First-principles data

Cs2SnBrI3(100) slab (Immm, #71), t_film = 14.4 Å by r2SCAN+D3(BJ) (remark: doubtful: the k-mesh, or the interpolation on it, may be too coarse) → surface energy 0.1 J/m²
PdAu2Cu2Zn2 intermetallic (C2/m, #12) by HSE12s → density of states within about 0.4 eV of the Fermi level 0.241 states/eV per atom